First-principles data

Formula  Space group  Method  Remark  DOS within ~0.2 eV of E$_{F}$ [states/eV per atom]
AuCuSn$_{8}$  No. 21  r²SCAN  doubtful  0.423